Computed values

Compound  Symmetry  Case  Theory  Phonon frequency below which 50% of the heat is carried [cm-1]  Phonon frequency below which 90% of the heat is carried [cm-1]
cubic Ba2ZnIrO6  Fm-3m, No. 225  T = 600 K  DFT-r2SCAN  75  200